Formula, Symmetry, System, Method, Remark, Maximum zone-center phonon frequency (no LO-TO splitting) [cm^-1]
Hf2Au3Cu, P4mm, -, PBEsol, without LO-TO splitting, 173
Ca3AlO, Pm-3m, -0.5% uniaxial strain along [110], HSE06, "doubtful: the k-mesh, or the interpolation on it, may be too coarse; without LO-TO splitting", 285
YGa3N4, Pmm2, -, SevenNet-0 (machine-learned potential), without LO-TO splitting, 608
MoNi2Cu, P4/mmm, -, PBEsol, without LO-TO splitting, 281
WNb2, P-1, on the lattice of WMo2, PBEsol, without LO-TO splitting, 284
La3ZrO, Pm-3m, -, SevenNet-l3i5 (machine-learned potential), without LO-TO splitting, 230
AlB2N3, Cm, -2% uniaxial strain along [100], rev-vdW-DF2, without LO-TO splitting, 1292
Co2AlSi2, P-3m1, -, PBEsol, without LO-TO splitting, 438
LiRuPdIn, F-43m, -, HSE06, without LO-TO splitting, 375
MgCdZnO3, P-3m1, -, HISS, without LO-TO splitting, 651
GeHfO3, P21/m, -, PBEsol, without LO-TO splitting, 670
Cd3ZnS3Te, R3m, -, HSE06, without LO-TO splitting, 272
L12 PtPd3, -, -, PBEsol, without LO-TO splitting, 227
CdGeAsSb, Cc, -, SevenNet-0 (machine-learned potential), without LO-TO splitting, 211
RbTlInNbTe4, I222, on the lattice of CsTlInNbTe4, r²SCAN, without LO-TO splitting, 267
Sc3Pd2Ni, P4/mmm, -, SG4, without LO-TO splitting, 249